First-principles data

formula & space group & case & method & remark & energy ΔE above the bulk crystalline phase (T = 0 K) [eV/atom] & surface excess energy based on nominal area at 0 K [J/m^2] \\
\hline
Ti & P6₃/mmc, #194 & free-standing [0001] nanowire (d = 0.79 nm), 13 atoms per repeat & r2SCAN & not checked against measurements; partly reconstructed from the ideal cut; magnetic here, unlike the bulk, perhaps spuriously & 1.191 & 2.17 \\
Mo & Im3̄m, #229 & free-standing [100] nanowire (d = 1.95 nm), 60 atoms per repeat & r2SCAN & not checked against measurements & 0.657 & 3.27 \\